Computed values

formula; symmetry; system; theory; remark; result
monoclinic hafnium dioxide; -; Rh interstitial defect (Rh_i), net magnetization 0 μB (q = +3), 1 μB (q = +2); DD-r²SCAN; "a lower electronic state was found; such values missed their lab check"; PL FWHM (0 K, electron capture, initial charge +3) 0.68 eV
GaN (gallium(III) nitride); -; Ga on the N site (Ga_N), net magnetization 2 μB (q = 0), 1 μB (q = -1); DD-r²SCAN; such values missed their lab check; PL FWHM (0 K, hole capture, initial charge -1) 0.38 eV
Si (silicon); -; Ni–S defect pair (Ni_i–S_Si), net magnetization 0 μB (q = +2), 1 μB (q = +1); r2SCAN; such values missed their lab check; "PL FWHM (0 K, electron capture, initial charge +2) 0.07 eV; PL FWHM (0 K, hole capture, initial charge +1) 0.08 eV"
beta-Si3N4; P63/m; interstitial C, net spin 1 μB at charge -1 and 0 μB at charge -2, in a metastable form at charge -1; DD-r²SCAN; such values missed their lab check; "PL FWHM (0 K, electron capture, initial charge -1) 0.44 eV; PL FWHM (0 K, hole capture, initial charge -2) 0.64 eV"
4H-silicon carbide; No. 186; Os on the Si site (Os_Si), quasi-cubic Si site, spin moment 2 μB in charge state +2 and 1 μB in charge state +1; HSE06; such values missed their lab check; PL FWHM (0 K, electron capture, initial charge +2) 0.35 eV